According to r2SCAN on r2SCAN+rVV10 geometries, one Ne atom in densified non-crystalline SiO₂ (closest guest–host pair Ne···O at 2.31 Å, in one cell's bottleneck, bounded by a ring of 8 Si plus 8 O and centred 2 Å from the nearest atom of the glass without the guest) (remark: not checked against measurements; the glass is a bond-switching model) has an activation energy for permeation, from the gas phase to the top of the easiest path through the glass of 0.60 eV and an energy barrier for diffusion along the easiest path through the glass (highest point minus lowest-energy site) of 0.67 eV. According to PBE0-D3(BJ) on r2SCAN+rVV10 geometries, one Ne atom in non-crystalline silicon oxycarbide containing 9 atom % C but no H (simulation cell Si₄₂C₁₀O₆₄) (bottleneck geometry for a single cell: centre to nearest atom of the empty glass 1.73 Å, ring composition 6 Si, 1 C and 5 O, shortest guest–glass separation Ne···O 2.27 Å) (remark: not checked against measurements; the glass is a bond-switching model) has an activation energy for permeation, from the gas phase to the top of the easiest path through the glass of 1.25 eV and an energy barrier for diffusion along the easiest path through the glass (highest point minus lowest-energy site) of 1.34 eV. According to r2SCAN+rVV10, one triplet O2 molecule in non-crystalline SiOCN with 11 atom % H (represented by Si₄₀O₄₀N₁₈C₁₀H₁₄) (at one cell's bottleneck, in a ring of 8 Si, 1 C, 2 N and 5 O atoms, centred 2.12 Å from the nearest atom of the undisturbed glass, closest contact O to H 2.27 Å) (remark: not checked against measurements; the glass is a bond-switching model; the search can miss sites where the gas takes an electron or reacts) has an activation energy for permeation, from the gas phase to the top of the easiest path through the glass of 0.10 eV, an energy barrier for diffusion along the easiest path through the glass (highest point minus lowest-energy site) of 0.41 eV and a zero-point energy correction to the permeation barrier of 0.04 eV. According to r2SCAN on r2SCAN+rVV10 geometries, one CH4 molecule in a-Si₄O₅N₂ (bottleneck of one supercell, Si6N1O5 ring, centered 1.97 Å from the nearest atom of the pristine host, shortest guest–host distance 2.04 Å for H···N) (remark: not checked against measurements; a learned potential made the glass) has an activation energy for permeation, from the gas phase to the top of the easiest path through the glass of 3.13 eV and an energy barrier for diffusion along the easiest path through the glass (highest point minus lowest-energy site) of 3.17 eV. At the r2SCAN on r2SCAN+rVV10 geometries level, one CO molecule in porous carbon-doped oxide (SiCOH) with a methyl-to-silicon ratio of 2:3 (Si₂₇C₁₈O₄₅H₅₄ supercell) (bottleneck geometry for a single cell: centre to nearest atom of the empty glass 2.93 Å, shortest guest–glass separation C···H 2.85 Å) (remark: not checked against measurements; the glass is a bond-switching model; what the saddle joins is unconfirmed; a lower path may be missing; the top is approximate, as no saddle converged) shows an activation energy for permeation, from the gas phase to the top of the easiest path through the glass of -0.03 eV and an energy barrier for diffusion along the easiest path through the glass (highest point minus lowest-energy site) of 0.04 eV. According to PBE0-D3(BJ) on r2SCAN+rVV10 geometries, one CH4 molecule in hydrogenated amorphous carbon (a-C:H) with 36% H (modelled as C96H54) (remark: not checked against measurements; the glass is a bond-switching model; in some cells a lower path may be missing) has an activation energy for permeation, from the gas phase to the top of the easiest path through the glass (median of 5 cells) of 2.33 eV and an energy barrier for diffusion along the easiest path through the glass (highest point minus lowest-energy site, median of 5 supercells) of 2.41 eV. According to PBE0-D3(BJ) on r2SCAN+rVV10 geometries, one CO2 molecule in OH-containing amorphous SiO₂ (OH/Si molar ratio 1/6, cell composition Si₃₆O₇₅H₆) (at the bottleneck of one simulation cell, in a ring of 10 Si and 10 O, centered 1.91 Å from the nearest atom of the unperturbed glass, shortest contact O–H 2.18 Å) (remark: not checked against measurements; the glass is a bond-switching model) has an activation energy for permeation, from the gas phase to the top of the easiest path through the glass of 1.08 eV and an energy barrier for diffusion along the easiest path through the glass (highest point minus lowest-energy site) of 1.35 eV. At the rev-vdW-DF2 on r2SCAN+rVV10 geometries level, one N2 molecule in amorphous ZrO2 (at one cell's bottleneck, centred 1.51 Å from the nearest atom of the undisturbed glass, closest contact N to O 2.03 Å) (remark: not checked against measurements; a learned potential made the glass; for the intact gas, which may also react with the glass; one of the path's saddles is unconfirmed, so the barrier may be too low; a lower path may be missing) shows an activation energy for permeation, from the gas phase to the top of the easiest path through the glass of 4.91 eV and an energy barrier for diffusion along the easiest path through the glass (highest point minus lowest-energy site) of 3.21 eV. At the rev-vdW-DF2 on r2SCAN+rVV10 geometries level, one CH4 molecule in organosilicate glass (SiCOH) with 25% of its bridges as Si-CH₂-Si (Si₃₂C₁₆O₄₈H₃₂ model) (site: one cell's bottleneck, ring: 8 Si, 2 C, 6 O, center to nearest atom of undisturbed glass: 1.49 Å, shortest contact: H–H 2.07 Å) (remark: not checked against measurements; the glass is a bond-switching model) shows an activation energy for permeation, from the gas phase to the top of the easiest path through the glass of 0.99 eV and an energy barrier for diffusion along the easiest path through the glass (highest point minus lowest-energy site) of 1.26 eV. According to r2SCAN+rVV10, one HCl molecule in phosphosilicate glass with one P to eight Si (modelled as Si32P4O74) (at one cell's bottleneck, in a ring of 9 Si, 1 P and 10 O atoms, centred 2.23 Å from the nearest atom of the undisturbed glass, closest contact H to O 2.14 Å) (remark: not checked against measurements; the glass is a bond-switching model; for the intact gas, which may also react with the glass) has an activation energy for permeation, from the gas phase to the top of the easiest path through the glass of 0.96 eV, an energy barrier for diffusion along the easiest path through the glass (highest point minus lowest-energy site) of 1.35 eV and a zero-point energy correction to the permeation barrier of 0.08 eV. According to r2SCAN on r2SCAN+rVV10 geometries, one CO molecule in amorphous SiN:H network in which H makes up 20% of the atoms (Si₄₄N₆₂H₂₆ cell) (at the bottleneck found in one amorphous cell, encircled by 9 Si and 9 N atoms, centered 1.87 Å from the closest unperturbed network atom, C and H making the closest contact at 1.84 Å) (remark: not checked against measurements; the glass is a bond-switching model; for the intact gas, which may also react with the glass) has an activation energy for permeation, from the gas phase to the top of the easiest path through the glass of 1.24 eV and an energy barrier for diffusion along the easiest path through the glass (highest point minus lowest-energy site) of 1.45 eV. According to r2SCAN on r2SCAN+rVV10 geometries, one H2 molecule in amorphous SiOₓ with x = 1.5 (modelled as Si44O66) (remark: not checked against measurements; the glass is a bond-switching model) has an activation energy for permeation, from the gas phase to the top of the easiest path through the glass (median of 5 cells) of 0.39 eV and an energy barrier for diffusion along the easiest path through the glass (highest point minus lowest-energy site, median of 5 supercells) of 0.45 eV. At the PBE0-D3(BJ) on r2SCAN+rVV10 geometries level, one CH4 molecule in amorphous SiBCN with 8% H (modelled as Si28B24N54C8H10) (at one cell's bottleneck, in a ring of 3 Si, 4 B, 1 C and 6 N atoms, centred 1.37 Å from the nearest atom of the undisturbed glass, closest contact H to H 1.90 Å) (remark: not checked against measurements; the glass is a bond-switching model; for the intact gas, which may also react with the glass) shows an activation energy for permeation, from the gas phase to the top of the easiest path through the glass of 2.56 eV and an energy barrier for diffusion along the easiest path through the glass (highest point minus lowest-energy site) of 3.02 eV. At the PBE0-D3(BJ) on r2SCAN+rVV10 geometries level, one triplet O2 molecule in a-Si₂N₂O (at the bottleneck of one simulation cell, centered 1 Å from the nearest atom of the unperturbed glass, shortest guest–host contact O···O 2.14 Å) (remark: not checked against measurements; a learned potential made the glass; the search can miss sites where the gas takes an electron or reacts; for the intact gas, which may also react with the glass; the gas reacts beyond the saddle; the gas is partly an ion, which semilocal DFT favours; another electronic state may be lower) shows an activation energy for permeation, from the gas phase to the top of the easiest path through the glass of 5.61 eV and an energy barrier for diffusion along the easiest path through the glass (highest point minus lowest-energy site) of 5.50 eV. According to rev-vdW-DF2 on r2SCAN+rVV10 geometries, one H2O molecule in hydrogenated amorphous silicon carbide (SiC:H) with 42% H (modelled as Si40C44H60) (at one cell's bottleneck, centred 1.59 Å from the nearest atom of the undisturbed glass, closest contact H to H 1.77 Å) (remark: not checked against measurements; the glass is a bond-switching model; what the saddle joins is unconfirmed; the barrier is only a lower bound for its path; a lower path may be missing) has an activation energy for permeation, from the gas phase to the top of the easiest path through the glass of 0.50 eV and an energy barrier for diffusion along the easiest path through the glass (highest point minus lowest-energy site) of 0.85 eV. According to r2SCAN+rVV10, one He atom in amorphous Nb2O5 (at one cell's bottleneck, in a ring of 6 Nb and 6 O atoms, centred 1.99 Å from the nearest atom of the undisturbed glass, closest contact He to O 2.20 Å) (remark: not checked against measurements; a learned potential made the glass) has an activation energy for permeation, from the gas phase to the top of the easiest path through the glass of 0.57 eV, an energy barrier for diffusion along the easiest path through the glass (highest point minus lowest-energy site) of 0.57 eV and a zero-point energy correction to the permeation barrier of 0.06 eV. According to r2SCAN on r2SCAN+rVV10 geometries, one He atom in a-Zr₂Al₂O₇ (guest in the ring of 2 Al, 2 Zr and 4 O forming one cell's bottleneck, centered 1.59 Å from the nearest atom of the guest-free glass, with a closest He–Al contact of 1.74 Å) (remark: not checked against measurements; a learned potential made the glass; bonds of the glass change) has an activation energy for permeation, from the gas phase to the top of the easiest path through the glass of 2.09 eV and an energy barrier for diffusion along the easiest path through the glass (highest point minus lowest-energy site) of 1.54 eV. According to PBE0-D3(BJ) on r2SCAN+rVV10 geometries, one Ar atom in a-SiCN:H (21 at.% H, Si₄₆N₃₂C₂₆H₂₈) (at the limiting constriction of one cell, ringed by 11 Si, 5 C and 6 N atoms, centre 1.69 Å from the nearest atom of the unperturbed matrix, nearest contact Ar–H at 2.24 Å) (remark: not checked against measurements; the glass is a bond-switching model) has an activation energy for permeation, from the gas phase to the top of the easiest path through the glass of 0.78 eV and an energy barrier for diffusion along the easiest path through the glass (highest point minus lowest-energy site) of 0.94 eV. According to r2SCAN+rVV10, one Ar atom in sp²-bonded a-BN (remark: not checked against measurements; the glass is a bond-switching model; in some cells counted from a lower form of the glass, or one of the path's saddles is unconfirmed, so the barrier may be too low) has an activation energy for permeation, from the gas phase to the top of the easiest path through the glass (median of 5 cells) of 3.42 eV, a ZPVE-corrected permeation energy barrier (top of the easiest percolation path through the glass, free gas taken as zero, median over 5 cells) of 3.45 eV, an energy barrier for diffusion along the easiest path through the glass (highest point minus lowest-energy site, median of 5 supercells) of 3.69 eV and a zero-point-corrected migration barrier (maximum along the most favorable pathway through the glass, referenced to the deepest site, median of 5 simulation cells) of 3.71 eV. At the PBE0-D3(BJ) on r2SCAN+rVV10 geometries level, one H2 molecule in low-k organosilicate glass (SiCOH) with a 1:1 CH3:Si ratio (Si₂₂C₂₂O₃₃H₆₆ supercell) (remark: not checked against measurements; the glass is a bond-switching model) shows an activation energy for permeation, from the gas phase to the top of the easiest path through the glass (median of 5 cells) of 0.11 eV and an energy barrier for diffusion along the easiest path through the glass (highest point minus lowest-energy site, median of 5 supercells) of 0.24 eV. According to r2SCAN on r2SCAN+rVV10 geometries, one He atom in a-InGaZnO₄ (bottleneck geometry for a single cell: centre to nearest atom of the empty glass 1.26 Å, ring composition 2 Ga, 2 Zn and 4 O, shortest guest–glass separation He···O 2.07 Å) (remark: not checked against measurements; a learned potential made the glass; bonds of the glass change; the energy may include a settling of the glass) has an activation energy for permeation, from the gas phase to the top of the easiest path through the glass of 1.80 eV and an energy barrier for diffusion along the easiest path through the glass (highest point minus lowest-energy site) of 1.54 eV. According to r2SCAN+rVV10, one Ar atom in a-Ta₂O₅ (closest guest–host pair Ar···O at 2.47 Å, in one cell's bottleneck, bounded by a ring of 5 Ta plus 5 O and centred 1.99 Å from the nearest atom of the glass without the guest) (remark: not checked against measurements; a learned potential made the glass; bonds of the glass change) has an activation energy for permeation, from the gas phase to the top of the easiest path through the glass of 3.25 eV, an energy barrier for diffusion along the easiest path through the glass (highest point minus lowest-energy site) of 3.08 eV and a zero-point energy correction to the permeation barrier of 0.03 eV. According to rev-vdW-DF2 on r2SCAN+rVV10 geometries, one HCl molecule in BPSG with an atomic ratio B:P:Si = 3:2:14 (modeled as Si₂₈B₆P₄O₇₅) (migration bottleneck in a single cell, within a ring of 5 Si, 1 B, 1 P and 7 O, nearest atom of the unperturbed glass 2.17 Å from the center, H–O the shortest contact at 1.82 Å) (remark: not checked against measurements; the glass is a bond-switching model; for the intact gas, which may also react with the glass) has an activation energy for permeation, from the gas phase to the top of the easiest path through the glass of 0.98 eV and an energy barrier for diffusion along the easiest path through the glass (highest point minus lowest-energy site) of 1.46 eV.